Simulation summary

We ran DFT-PBEsol on Pd2Sn2Te7Se (P1) (remark: doubtful: the cell and its end members may not have kept one structure) and found that its mixing energy relative to PdSnSe<sub>4</sub> and PdSnTe<sub>4</sub> in the P21/c structure is 7.972 meV atom⁻¹.